First-principles data

Ti4Ni2Al5 [P2/m]
functional: r²SCAN
incompressibility: 126 GPa

VW5Mo6(001) surface [Immm], 6.6 Å film
functional: HSE
remark: doubtful: it includes the strain energy of another functional's geometry
specific surface energy: 3.61 J/m^2

Ca3STe2(11-20) surface [P-3m1], 4.3 Å film
functional: GGA-PBEsol
specific surface energy: 0.58 J/m^2

PdAu4Ag4 [I4/mmm]
functional: optPBE-vdW
density of states N(E) averaged over approximately E_F ± 0.2 eV: 0.252 states/eV per atom

Sr4In2Ga(10-11) surface [R-3m], 9.5 Å film
functional: r2SCAN+D4
workfunction: 2.74 eV

ordered Ge1.75Si1.25C [P1], boron-for-carbon substitution (site 1 of 4), 1 in 8
functional: PET-OMat-S (machine-learned potential)
ΔE_sub: -1.18 eV

ScPt6Al [P4/mmm], neutral boron interstitial defect, 32-atom cell
functional: rev-vdW-DF2
density of states N(E) averaged over approximately E_F ± 0.4 eV: 0.483 states/eV per atom

Ba3Ag2Zn4 [C2/m]
functional: PET-OMAD-S (machine-learned potential)
lowest ω_opt(Γ) (< 0 if imaginary): 46.36 cm⁻¹

arsenopyrite-type FeAsTe
functional: r²SCAN
V/N: 17.9 Å3/atom

MgPb4Se5 [C2/m]
functional: HSE
computed VBM–CBM gap: 1.05 eV

BaCoNiP2, (100) slab, about 8 Å thick
functional: HSE
remark: doubtful
density of states N(E) averaged over approximately E_F ± 0.2 eV: 0.278 states/eV per atom

Cd2HgTe3(010) surface [Cc], 20.7 Å film
functional: HSE
computed direct band gap: 1.356 eV